First-principles data

compound; space group; functional; formation enthalpy [eV per atom]
LuTa4Re3Os2; R-3m; DFT-r2SCAN; -0.4
MgWN2; P-6m2; DFT-r2SCAN; -1.1